Simulation summary

Formula, Space group, Functional, Formation energy [eV/atom], expt.
tetragonal VNa3O4, "I-42m, no. 121", r2SCAN, -2.3, "VNa3O4 (phase not stated): formation enthalpy -1756 kJ/mol, or -2.275 eV/atom (298 K)"
trigonal Au4Pt2Ti12C9, "P-3m1, no. 164", r2SCAN, -0.9, -